Simulation summary

SrVO3 (P63/mmc, hexagonal) by r²SCAN => formation energy -2.98 eV/atom
NiFe2Se3 (R-3c, rhombohedral) by r²SCAN+rVV10 => magnetic moment 0.00 μB/atom